Q: What does r²SCAN+rVV10 give for Tl2SnTe5 (I4/mcm)?
A: The optical absorption per unit volume of a small spherical particle in water between 400 and 700 nm is 11 μm²/μm³ and the optical absorption per unit volume of a small spherical particle in water between 700 and 1350 nm is 3.3 μm²/μm³.

Task: estimate the DFT-r2SCAN result for tetragonal BaAuAl2Si (I4mm, no. 107).
Answer: optical absorption per unit volume of a small spherical particle in water between 400 and 700 nm 12 μm²/μm³ and optical absorption per unit volume of a small spherical particle in water between 700 and 1350 nm 7.3 μm²/μm³